DFT results

γ-GaSe [R3m, no. 160], two-dimensional (2D) nanosheet, 3-layer stack by rVV10 => cleavage energy 0.32 J m-2
tantalum vanadium oxide TaVO5 [P21/m, no. 11], (0 1 0) face, 7.5 Å thick film by vdW-DF2 => ionization potential (IP) 6.84 eV
C15 CaAl2 [Fd-3m, no. 227] by r2SCAN meta-GGA => electronic density of states near the Fermi level (within about 0.4 eV) 0.483 states/eV per atom
lead tin oxide PbSnO2 [P4/nmm, no. 129], two-dimensional (2D) nanosheet, 4-layer stack by PBE+D3(BJ) => ionization potential (IP) 4.72 eV
Ga3Al3N5P [P3m1, no. 156], neutral V_Ga defect (site 1 of 3), 36-atom supercell, referenced to the pure elements by DFT (PBEsol) => energy of formation 4.08 eV
manganese zinc bromide MnZnBr4 [P2/m, no. 10], two-dimensional (2D) nanosheet, 1-layer by HSE06 hybrid DFT => calculated E_gap 3.73 eV
magnesium zinc oxide MgZn2O3 [Cm, no. 8], neutral V_O defect (site 2 of 6), 36-atom supercell, referenced to the pure elements by SevenNet-l3i5 (machine-learned potential) => energy of formation 4.58 eV
tantalum niobium tungsten carbide TaNb2W3C5 [Cm, no. 8] by r2SCAN meta-GGA => mass per unit volume 12.66 g/cm³, average nearest-neighbor distance 2.120 angstrom, a-axis length 5.419 angstrom, b 9.405 angstrom, lattice parameter c 5.368 angstrom, conventional-cell β 110.3 deg
tin hafnium germanide SnHfGe2 [R3m, no. 160], (11-20) face, 8.7 Å thick film by r2SCAN meta-GGA (remark: doubtful: the cells may differ in a second way, such as a distortion that only some of them made, so their differences needn't come from the stated change) => E_vac − EF 4.69 eV
scandium thallium selenide ScTlSe2 [R-3m, no. 166] by PET-MAD-S 1.6 (machine-learned potential) => formation energy -1.48 eV per atom
hafnium niobium aluminum carbide HfNbAlC [P-3m1, no. 164], neutral V_Al defect, 32-atom supercell, referenced to the pure elements by r2SCAN meta-GGA => energy of formation 3.32 eV
Ti [Fm-3m], (001) surface, 16.2 Å film by DFT (PBE) => electronic density of states near the Fermi level (within about 0.2 eV) 1.930 states/eV per atom
InGaNAs [P3m1, no. 156] by RPBE => electronic density of states near the Fermi level (within about 0.2 eV) 0.304 states/eV per atom, mean carrier speed at the Fermi energy 4.312 10⁵ m/s
magnesium cadmium zinc oxide Mg3CdZn2O6 [P3m1, no. 156], neutral Mg_Zn defect (site 1 of 2), 36-atom supercell, referenced to the pure elements by r²SCAN+D3(BJ) (remark: doubtful: it includes the strain energy of another functional's geometry) => energy of formation -2.57 eV
MgZn2SeTe2 [Imm2], (100) surface, 6.4 Å film by PBE0@PBE => EA 3.02 eV
FeCoNi intermetallic [I4mm, no. 107] by DFT (PBEsol) => a-axis length 2.451 angstrom, lattice parameter c 10.63 angstrom, mass per unit volume 9.019 g/cm³, average nearest-neighbor distance 2.449 angstrom, smallest interatomic separation 2.448 angstrom
tin cadmium telluride SnCdTe2 [R-3m, no. 166], neutral V_Te defect, 28-atom supercell, referenced to the pure elements by optB88-vdW => energy of formation 1.77 eV
Fe2CoPd intermetallic [Cmcm, no. 63], (0 0 1) face, 4.0 Å thick film by DFT (PBEsol) => magnetic moment per atom 2.04 μB/atom
gold indium oxide AuInO2 [R-3m, no. 166], (10-10) face, 5.7 Å thick film by r2SCAN meta-GGA => E_vac − EF 5.87 eV
ordered MgSn0.5Ge0.5O3 [R3, no. 146] by DFT (PBEsol) => mass per unit volume 5.378 g/cm³, average nearest-neighbor distance 1.955 angstrom, a-axis length 5.134 angstrom, lattice parameter c 13.63 angstrom, average distance from Mg to its 3 nearest neighbors 2.030 angstrom
indium nitride InN, film with its surfaces parallel to the (110) planes, ~8 Å thick, outermost In replaced by Ti by DFT (PBEsol) => average nearest-neighbor distance 2.112 angstrom, separation of the outermost nuclei along the surface normal 6.521 angstrom, nearest-neighbour separation between a substitutional atom and the host film 1.931 angstrom
ordered InP0.8As0.2 [I-4m2, no. 119], (1 0 0) face, 8.5 Å thick film by MACE-MPA-0+D3(BJ) (machine-learned potential) => surface energy σ 0.74 J m-2
Ti2TaNi2Al11 intermetallic [P4mm, no. 99], neutral Ti_Ni defect (next to 12 Al), 32-atom supercell, referenced to the pure elements by PET-OMat-S (machine-learned potential) => energy of formation 0.26 eV
NbW2CN2 [P-6m2], (11-20) surface, 7.2 Å film by DFT (PBE) => calculated E_gap 0.00 eV
RhAl3 [P4/mmm], (110) surface, 6.0 Å film by WC => calculated E_gap 0.00 eV
Al2Ga2SbAs3 [Cmm2] by DFT (PBE) => volume per atom 25.3 Å3/atom
SnBiSbTe4 [C2/m] by rev-vdW-DF2 => formation energy -0.21 eV per atom
ordered NaBr0.5Cl0.5 [P4/mmm, no. 123], (1 1 0) face, 14.4 Å thick film by PBE+D3(BJ) => EA 1.87 eV
aluminum hydride AlH3 [R-3c, no. 167], (11-20) face, 4.4 Å thick film by r2SCAN meta-GGA => ionization potential (IP) 6.77 eV
SnGe2Te3 [Cm, no. 8], (0 1 0) face, 6.4 Å thick film by DFT (PBEsol) => ionization potential (IP) 4.64 eV
ordered Cs0.5Rb0.5BiF4 [P2/m, no. 10] by SevenNet-0 (machine-learned potential) (remark: doubtful: the cell and its end members may not have kept one structure) => E_mix (ref. RbBiF4 and CsBiF4, both R-3m) 1.289 meV/atom
tungsten tin oxide WSnO4 [Cmmm, no. 65], (1 0 0) face, 3.4 Å thick film by DFT (PBEsol) => electronic density of states near the Fermi level (within about 0.2 eV) 0.741 states/eV per atom